Computed values

formula  case  functional  C-H distance in the transition state (breaking bond) [Å]  magnitude of the transition state's imaginary frequency (rigid slab) [cm-1]  net Bader charge on the adsorbate in the transition state [e]  zero-point correction to the forward barrier [eV]
reaction Ru(tmm)(CO)3* → Ru(CH2C(CH)CH2)(CO)3* + H* on Ru(0001) precovered with 1.9 tmm per nm²  1.59 nm² cell, tmm: trimethylenemethane  rev-vdW-DF2  1.63  810  -1.11  -0.12
cyclo[C(CC)CHCHCHCHCH]* → cyclo[C(CC)CCHCHCHCH]* + H* on Mo(111)  -  rev-vdW-DF2  1.69  900  -2.40  -0.20